amorphous InGaZnO4 of low density (4.75 g/cm³), O atom (bonded to 2 In and 1 Ga; 2.88 Å from the defect) at interstitial H (charge -1; as H on metal; nearest metals Ga at 1.6 Å, Ga at 2.0 Å, Ga at 2.8 Å, Zn at 3.3 Å and In at 3.4 Å) by r2SCAN (remark: such values missed their lab check; a learned potential made the glass; usually not the lowest form at this charge) -> quadrupole coupling C_Q of ¹⁷O 4.73 MHz, field-gradient asymmetry η 0.18